Compound & Space group & Case & Theory & Remark & Work function φ [eV] \\
\hline
tantalum & - & thin film exposing the (111) face, thickness ≈ 13 Å, Ti substituted for the outermost Ta & GGA-PBEsol & - & 3.44 \\
TaIrSi & Pnma & (010) surface, 5.7 Å film & optB88-vdW & - & 5.03 \\
TiTaGe2Si2 & C2 & (100) surface, 6.4 Å film & GGA-PBE & - & 4.40 \\
CaZrSi$_2$ & - & thin film exposing the (010) face, thickness t ≈ 8 Å (ordered-cell indices), La substitution at the outermost Ca sites & r2SCAN+SOC & - & 3.32 \\
HfTi2C3 & P-3m1 & (10-10) surface, 5.5 Å film & revPBE & - & 3.70 \\
Pd$_2$In$_3$(0001) surface & P-3m1 & 16.9 Å thick film & LDA & - & 4.42 \\
Nb₃MoCN₂(100) surface & I4mm, tetragonal & 10.9 Å thick film & GGA-PBEsol & - & 3.63 \\
YCu & - & thin film exposing the (110) face, thickness ≈ 7 Å, Sc substituted for the outermost Y & LDA & - & 3.70 \\
AgCuNiSn & F-43m & (110) surface, 6.7 Å film & LDA & - & 4.78 \\
ferrous chloride(100) surface & P4$_2$/mnm & 11.9 Å thick film & GGA-PBE & not the ground state & 5.55 \\
Y$_2$Pt$_2$BiSb(11-20) surface & R3m & 7.1 Å thick film & GGA-PBE & doubtful & 3.71 \\
Nb$_2$W$_3$(010) surface & Fmmm & 6.8 Å thick film & GGA-PBE & - & 4.71 \\